Computed values

Q: What does r²SCAN-D4//PBE0-D3(BJ) give for the gas-phase reaction SiH3(NEtMe) → SiH4 + MeN=CHMe (remark: not checked against measurements)?
A: The 298 K reaction enthalpy is 112.6 kJ/mol.